- CdGa3 in Cmmm, No. 65: r²SCAN+D4 density of states within about 0.2 eV of the Fermi level 0.342 states/eV per atom